Computed values

crystal & symmetry & case & method & remark & mean outward relaxation of the nearest neighbours around the defect [Å] & maximum host-atom displacement Δr_max [Å] \\
\hline
LiSeAsS & Pm & neutral As-on-Se antisite, 48-atom cell & r2SCAN & - & -0.059 & 0.128 \\
La2ScPd4Si3 & P-4m2, tetragonal & neutral Pd vacancy (site 3 of 3), 30-atom cell & r2SCAN & - & -0.076 & 0.334 \\
face-centered cubic zirconium & - & neutral vacancy, 27-atom cell & r2SCAN & - & 0.034 & 0.259 \\
ordered W0.25Mo0.75Se0.5Te1.5 & Cm, monoclinic & neutral Mo-on-Te antisite defect (site 5 of 6), 24-atom cell & r2SCAN+rVV10 & - & -0.167 & 0.195 \\
NbWGe2Si2 & P4mm, tetragonal & neutral Nb vacancy, 24-atom cell & r2SCAN & - & -0.034 & 0.110 \\
RbK3Na2As2 & P3m1 & neutral Rb vacancy, 32-atom cell & r2SCAN & - & -0.199 & 0.573 \\
Ti3Pd2Al2 & R-3m, rhombohedral & neutral Al vacancy, 28-atom cell & r2SCAN & doubtful & -0.197 & 1.380 \\
BeTi & Pm-3m & neutral Ti vacancy, 64-atom cell & r2SCAN & - & -0.461 & 0.461 \\